| Crystal | Symmetry | Theory | Compression modulus [GPa] |
|---|---|---|---|
| ZnBaSi | P6̄m2, hexagonal | HSE12 | 47 |
| Ra3Sr3S5O | Cm | DFT (PBEsol) | 32 |
| Sn₃S₅Se | P31m, trigonal | PET-OMAD-S+D3(BJ) (machine-learned potential) | 44 |
| GaPdO₂ | P6₃/mmc, hexagonal | SevenNet-l3i5 (machine-learned potential) | 157 |
| B₂CS | I4̄2d, tetragonal | DFT (PBEsol) | 222 |
| HfPdNi2Ge2 | P4mm | DFT (PBEsol) | 165 |
| Ca4Cd | I4/m | DFT (PBEsol) | 22 |
| Cs₂FCl | R3̄m, rhombohedral | SevenNet-0 (machine-learned potential) | 17 |